At the DFT-r2SCAN level, Ir1 Si1 Sr1 [P213] shows a bulk modulus B of 92 GPa.

At the DFT-r2SCAN level, Nb2 Se3 [P21/m] shows a bulk modulus B of 71 GPa.